Computed values

tetragonal Ba<sub>2</sub>Cu (I4/mmm, #139) by r²SCAN → frequency of the lowest Γ-point optical mode (negative values denote imaginary frequencies) 48.09 cm-1
Sc2InAlN4 (C2/m), -2.4% uniaxial strain along [100] by r²SCAN → frequency of the lowest Γ-point optical mode (negative values denote imaginary frequencies) 166.2 cm-1